Simulation summary

HSE12 run on NaSrRu2O6 (Pmc21), neutral Sr vacancy, 40-atom cell finished: highest spin magnetic moment among all atomic sites = 1.654 μ_B
PBEsol run on orthorhombic Al₂O₃ (Pbcn), Te-for-Al substitution, dopant: Te, 12.5% finished: computed largest Eg near the Fermi energy = 2.370 eV, computed energy separation between the highest filled and lowest empty states = 0.000 eV [observed: undoped Al2O3 (phase not stated): band gap 8.8 eV (approximate)]
optPBE-vdW run on monoclinic Sn₃Au (C2), neutral vacancy on the Sn sublattice (14-fold site), supercell of 32 atoms, under tin-rich conditions (remark: doubtful: it includes the strain energy of another functional's geometry) finished: ΔEf = 0.07 eV
PBEsol run on orthorhombic Al₅Co₆Ti (Cmmm), neutral Al-on-Co antisite (next to 7 Al and 1 Ti), 36-atom cell, μi = μi(pure element) finished: ΔEf = 1.63 eV
HSE06 run on orthorhombic Hg₃CdSeTe₃ (Amm2) finished: computed energy separation between the highest filled and lowest empty states = 0.117 eV
optPBE-vdW run on delta-Al₃Pd₂ finished: volume = 16.4 Å³/atom
HSE06 run on orthorhombic Ge₃Si₆C (Imm2), neutral vacancy on the Si sublattice (site 4 of 6), 50-atom cell, μi = μi(pure element) (remark: doubtful: it includes the strain energy of another functional's geometry) finished: ΔEf = 2.25 eV
r2SCAN+SOC run on AuCu5 (Cmmm), (100) surface, 3.7 Å film (remark: doubtful) finished: vacuum work function = 4.80 eV